crystal  symmetry  system  functional  remark  ΔHf [eV per atom]  measured
S4SnZr  -  atomically thin sheet  PET-OMat-S (machine-learned potential)  -  -0.9  -
Hf3O8Zr  C222  -  r²SCAN  doubtful: it includes the strain energy of another functional's geometry  -3.8  -
Cs2PbS3  Cmcm  -  GGA-PBEsol  -  -0.8  -
CsLuO6Ti2  Amm2  -  GGA-PBEsol  -  -3.0  -
Sn2GeSiTe8  Pmmm  -  PET-OMAD-S (machine-learned potential)  -  0.2  -
Bi2CuMgSr  P3m1  -  MACE-MPA-0 (machine-learned potential)  -  -0.3  -
NiRu  P4/mmm  -  MACE-MPA-0 (machine-learned potential)  -  0.2  -
CoO9Sr3V2  P-3m1  -  PBE+U  -  -2.7  -
Fe2MnNi3  P4/mmm  -  GGA-PBEsol  -  0.0  -
AuInSi  I4mm  -  PW91  -  0.2  -
CdSeSnTe  Ima2  -  revTPSS  doubtful: it includes the strain energy of another functional's geometry  -0.3  -
Ge2Ru3Si2Zr  Pm  -  TPSS  doubtful: it includes the strain energy of another functional's geometry  -0.4  -
O5WZr  Amm2  -  DFT-LDA  doubtful  -2.9  -
AsBGaP  R3m  -  rev-vdW-DF2  -  -0.1  -
PbWSe4  P2/m  -  DFT-LDA  doubtful: it includes the strain energy of another functional's geometry  -0.2  -
AuCuSn8  C222  -  optB88-vdW  -  0.1  -
HoNi2Sn2  P4/nmm  -  GGA-PBE  -  -0.5  -
Al2AsInN2  P3m1  -  r²SCAN  -  -0.5  -
Hg4Se3Te  P3m1  -  GGA-PBE  doubtful: it includes the strain energy of another functional's geometry  -0.2  -
AuBr6Cs2In  Pmn2_1  -  DFT-LDA  doubtful: it includes the strain energy of another functional's geometry  -1.2  -
Mo2SSeTe2  Cm  -  rVV10  -  -0.5  -
Ga3In3N4Sb2  P3m1  -  GGA-PBEsol  -  0.0  -
CoSiV  Pnma  -  LAK  doubtful: it includes the strain energy of another functional's geometry  -0.4  -
Fe5Ni3  Cmmm  -  GGA-PBE  -  0.0  -
CoHfNiSi2  F222  atomic ordering with F222 symmetry  SevenNet-0 (machine-learned potential)  -  -0.8  -
wurtzite aluminium nitride  -  -  r²SCAN  doubtful: it includes the strain energy of another functional's geometry  -1.6  formation enthalpy -322 kJ/mol
Hf4CP3  Pmmm  -  rSCAN  doubtful: it includes the strain energy of another functional's geometry  -1.2  -
ZnSiN2  P-6m2  -  r2SCAN+D3(BJ)  doubtful  0.3  -
CGe2Si2Ta  P3m1  -  GGA-PBEsol  -  0.3  -
ClSZn  P2_1/m  -  DFT-LDA  doubtful: it includes the strain energy of another functional's geometry  -0.8  -
O2SeV2  I4/mmm  -  PW91  doubtful: it includes the strain energy of another functional's geometry  -1.5  -
WS3  P-421m  -  rVV10  doubtful: it includes the strain energy of another functional's geometry  -0.3  -